DFT results

Crystal, Case, Method, Remark, "Shift of the highest occupied level from its position in the polar Pca2_1 phase, using anion alignment [eV]", "CBM position referenced to the CBM of the polar Pca21 phase, using anion alignment [eV]"
"P42/nmc tetragonal Hf0.5Zr0.5O2:(La,H), La on 3.12% of cation sites, H on 1.56% of anion sites", "0 GPa, Zr16Hf15LaO63H quasirandom supercell, single configuration", HSE06 on r²SCAN+rVV10 geometries, not checked against measurements, 0.12, 0.13